DFT results

compound	symmetry	system	functional	electronic density of states near the Fermi level (within about 0.2 eV) [states/eV per atom]
Ru3V2Y	P4/mmm, #123	in the unit cell of YNb2Ru3	DFT (r2SCAN)	0.837
CeIrGa3	I4mm	-	MS1	0.911
CsCuAs	C2/m	-0.5% biaxial strain in the (100) plane	r²SCAN+D3(BJ)	0.611
Nb3Hf2N4	P-3m1, #164	in the unit cell of Hf2Zr3N4	DFT (r2SCAN)	0.351